First-principles data

| formula | space group | system | method | remark | result |
|---|---|---|---|---|---|
| PdAl | R-3m | - | r2SCAN | - | elastic Debye temperature 378.2 K |
| HgZn2Sn3P6 | P-4m2 | -2% biaxial strain in the (110) plane | PBE | - | lattice constant a 4.086 Å; lattice constant c 17.07 Å; density 5.093 g/cm³; mean distance to the nearest neighbour 2.465 Å; shortest distance from Zn to its first shell of neighbours 2.388 Å; longest distance from Zn to its first shell of neighbours 2.388 Å |
| Co3Cu3Al2 | Fmmm | - | r2SCAN | - | magnetic moment 0.44 μB per atom |
| AlTaSe<sub>4</sub> | P-6m2 | - | PBE | doubtful: it includes the strain energy of another functional's geometry | formation energy -0.55 eV per atom |
| Ta<sub>2</sub>Ti<sub>2</sub>CN | Pm | - | MACE-MPA-0 (machine-learned potential) | - | bulk modulus 214 GPa |
| InAlO<sub>3</sub> | C2/m | - | MACE-MPA-0 (machine-learned potential) | - | volume 12.2 Å³ per atom |
| Cs<sub>2</sub>Au<sub>2</sub>Br<sub>5</sub>I | Fmm2 | - | PET-MAD-S 1.6 (machine-learned potential) | - | lowest optical phonon at the zone centre (negative if imaginary) 14.24 cm⁻¹ |
| Sc<sub>3</sub>Si<sub>2</sub>Cl | P-3m1 | - | PET-OMAD-S (machine-learned potential) | - | volume 19.7 Å³ per atom |
| NaLiTe2 | P63/mmc | - | r2SCAN | - | volume 28.7 Å³ per atom |
| W3MoO12 | I4mm | +2% uniaxial strain along [110] | LDA | - | lattice constant a 7.530 Å; lattice constant c 7.750 Å; density 6.347 g/cm³; mean distance to the nearest neighbour 1.829 Å; shortest distance from W to its first shell of neighbours 1.760 Å; longest distance from W to its first shell of neighbours 2.097 Å |
| LiAgF<sub>2</sub> | Cm | uniaxial [100] strain of -2.4%, laterally clamped | PET-MAD-S 1.6 (machine-learned potential) | - | energy relative to the unstrained cell 2.529 meV/atom; uniaxial stress, positive in tension -2.949 GPa |
| Cd<sub>2</sub>AsI | R3m | - | PBE+D3(BJ) | - | lowest optical phonon at the zone centre (negative if imaginary) 28.67 cm⁻¹ |